Formula & Space group & Method & V/N [Å3/atom] \\
\hline
Na2MgMnCl6 & R3 & r²SCAN+U & 23 \\
tetragonal NdNpO$_{2}$I$_{2}$ & P4mm & r²SCAN+rVV10 & 25 \\
monoclinic Rb$_{3}$Cd$_{2}$SbO$_{6}$ & C2/m & r²SCAN & 16 \\
orthorhombic SrPd$_{5}$Si$_{3}$ & Cmcm & r²SCAN & 17 \\